formula, space group, case, theory, result
trigonal selenium, -, "(0001) biaxial strain, ε = +2%", rVV10, lowest optical-branch frequency at the BZ center (negative for an imaginary mode) 108.5 cm-1
ordered In0.5Ga0.5As0.25Sb0.75, "R3m, No. 160", -, DFT-PBEsol, cell volume per atom 30.0 Å³/atom